Computed values

| compound | symmetry | functional | electron density-of-states effective mass [mₑ] | m*e along the lightest axis [mₑ] | largest principal value of the conduction-band effective mass tensor [mₑ] | splitting between the lowest and next conduction bands at the conduction band minimum [eV] | valence-band DOS effective mass [mₑ] | smallest principal effective mass of holes [mₑ] |
|---|---|---|---|---|---|---|---|---|
| Na2PbF6 | P42/mnm | r2SCAN+rVV10 | 0.95 | 0.98 | 0.98 | 0.64 | 5.85 | 7.16 |